1. Ag$_{2}$H$_{6}$N$_{2}$IBr (Pm): AM05 average high-frequency dielectric constant 3.864, orientationally averaged refractive index in the long-wavelength limit 1.966
2. CuGaC4N4 (P-43m): DFT (r2SCAN) average high-frequency dielectric constant 2.784, orientationally averaged refractive index in the long-wavelength limit 1.669, Δn (n$_{e}$ − n$_{o}$) 0.000
3. Cs$_{4}$HgP$_{2}$ (R$\bar{3}$m): GAM (remark: doubtful) average high-frequency dielectric constant 5.166, orientationally averaged refractive index in the long-wavelength limit 2.273
4. Al$_{2}$Ga$_{3}$N$_{3}$O$_{3}$ (Pmm2): DFT (PBEsol) average high-frequency dielectric constant 4.225, orientationally averaged refractive index in the long-wavelength limit 2.055
5. SnGe$_{3}$Se$_{8}$ (C2): DFT (r2SCAN) average high-frequency dielectric constant 6.455, orientationally averaged refractive index in the long-wavelength limit 2.541
6. indium tantalate (C2/m), +1.5% uniaxial strain parallel to [010]: AK13 average high-frequency dielectric constant 3.755, orientationally averaged refractive index in the long-wavelength limit 1.938
7. BeCd$_{4}$SSe$_{4}$ (R3m): DFT (PBEsol) (remark: doubtful) average high-frequency dielectric constant 7.289, orientationally averaged refractive index in the long-wavelength limit 2.700
8. NaRa2O6Br (Fm-3m), on the lattice of NaRa2O6I: DFT (r2SCAN) (remark: doubtful) average high-frequency dielectric constant 3.631, orientationally averaged refractive index in the long-wavelength limit 1.906
9. Rb$_{2}$SeCl$_{4}$IBr (I4mm): DFT (r2SCAN) average high-frequency dielectric constant 3.837, orientationally averaged refractive index in the long-wavelength limit 1.959, Δn (n$_{e}$ − n$_{o}$) 0.226
10. Sc$_{3}$InYN$_{5}$ (Imm2): DFT (PBEsol) (remark: doubtful) average high-frequency dielectric constant 10.46, orientationally averaged refractive index in the long-wavelength limit 3.233
11. Ba$_{2}$PtSe (P4/mmm): DFT (PBEsol) (remark: doubtful) average high-frequency dielectric constant 8.345, Tr(κ$_{L}$)/3 at 300 K 3.382 W m-1 K-1, phonon thermal conductivity perpendicular to the c-axis at 300 K 3.550 W m-1 K-1, lattice thermal conductivity in the c direction at 300 K 3.045 W m-1 K-1, orientation-averaged phonon thermal conductivity at 300 K for isotopically pure material 3.420 W m-1 K-1, orientationally averaged refractive index in the long-wavelength limit 2.889
12. Na2LiAlH6 (Fm-3m): r²SCAN+D3(BJ)-ATM average high-frequency dielectric constant 3.332, orientationally averaged refractive index in the long-wavelength limit 1.825, Δn (n$_{e}$ − n$_{o}$) 0.000
13. KRbLi2Cd2O4 (Cm): r²SCAN+D3(BJ) average high-frequency dielectric constant 3.695, orientationally averaged refractive index in the long-wavelength limit 1.922
14. CaZn$_{5}$Te$_{6}$ (P3m1): DFT (r2SCAN) average high-frequency dielectric constant 7.117, orientationally averaged refractive index in the long-wavelength limit 2.668
15. Zn$_{3}$SeTe$_{2}$ (P3m1): DFT (PBEsol) (remark: doubtful) average high-frequency dielectric constant 8.798, Tr(κ$_{L}$)/3 at 300 K 10.42 W m-1 K-1, phonon thermal conductivity perpendicular to the c-axis at 300 K 10.47 W m-1 K-1, lattice thermal conductivity in the c direction at 300 K 10.31 W m-1 K-1, orientation-averaged phonon thermal conductivity at 300 K for isotopically pure material 10.80 W m-1 K-1, orientationally averaged refractive index in the long-wavelength limit 2.966
16. Mg2TiSnO6 (R3): SG4 average high-frequency dielectric constant 4.365, orientationally averaged refractive index in the long-wavelength limit 2.089, Δn (n$_{e}$ − n$_{o}$) -0.208
17. NaAlSnSe4 (I-4): DFT (r2SCAN) average high-frequency dielectric constant 5.096, orientationally averaged refractive index in the long-wavelength limit 2.257, Δn (n$_{e}$ − n$_{o}$) 0.017
18. LiAg2Ga3O6 (C2/m): DFT (PBEsol) (remark: doubtful) average high-frequency dielectric constant 5.073, orientationally averaged refractive index in the long-wavelength limit 2.252
19. Ag$_{3}$NO$_{3}$S (R3c): DFT (PBEsol) average high-frequency dielectric constant 5.176, orientationally averaged refractive index in the long-wavelength limit 2.275
20. BaSrBi2S5 (Cm): r²SCAN+D3(BJ)-ATM average high-frequency dielectric constant 8.310, orientationally averaged refractive index in the long-wavelength limit 2.883
21. CsKPbF$_{6}$ (P312): DFT (r2SCAN) average high-frequency dielectric constant 1.929, orientationally averaged refractive index in the long-wavelength limit 1.389, Δn (n$_{e}$ − n$_{o}$) -0.021
22. Rb$_{2}$SrCaAs$_{2}$ (P$\bar{4}$m2): SOGGA (remark: doubtful) average high-frequency dielectric constant 6.197, orientationally averaged refractive index in the long-wavelength limit 2.490
23. Be$_{2}$HgZnSe$_{4}$ (Cm), [100]–[010] shear strain: +3.6%: DFT (PBEsol) (remark: doubtful) average high-frequency dielectric constant 7.889, orientationally averaged refractive index in the long-wavelength limit 2.809
24. CaBiF$_{5}$ (C2/c): DFT (PBEsol) average high-frequency dielectric constant 3.078, orientationally averaged refractive index in the long-wavelength limit 1.754
25. NbGaBr$_{6}$ (R$\bar{3}$): DFT (r2SCAN) (remark: doubtful) average high-frequency dielectric constant 7.773, orientationally averaged refractive index in the long-wavelength limit 2.788
26. sodium alanate (Cmcm): r²SCAN+D3(BJ)-ATM average high-frequency dielectric constant 2.720, orientationally averaged refractive index in the long-wavelength limit 1.649
27. Sr$_{4}$H$_{5}$F$_{3}$ (P$\bar{4}$3m): EV93 average high-frequency dielectric constant 2.758, orientationally averaged refractive index in the long-wavelength limit 1.661, Δn (n$_{e}$ − n$_{o}$) 0.000
28. HgSb$_{2}$Se$_{2}$Cl$_{2}$ (C2/m), (001) plane strained biaxially by +1.6%: DFT (PBEsol) (remark: doubtful) average high-frequency dielectric constant 11.23, orientationally averaged refractive index in the long-wavelength limit 3.351
29. BaLuO$_{6}$Br (P312), in the BaLuO$_{6}$I lattice: DFT (PBEsol) (remark: doubtful) average high-frequency dielectric constant 4.120, orientationally averaged refractive index in the long-wavelength limit 2.030
30. CaSn$_{2}$Se$_{3}$ (Immm): r²SCAN+D3(BJ) (remark: doubtful) average high-frequency dielectric constant 15.80, orientationally averaged refractive index in the long-wavelength limit 3.975
31. BeZn$_{3}$SeTe$_{3}$ (R3m): DFT (PBEsol) (remark: doubtful) average high-frequency dielectric constant 8.315, orientationally averaged refractive index in the long-wavelength limit 2.884
32. BaSr$_{5}$Si$_{2}$O$_{10}$ (Fmm2), (001) plane strained biaxially by -2.4%: SOGGA11 average high-frequency dielectric constant 3.564, orientationally averaged refractive index in the long-wavelength limit 1.888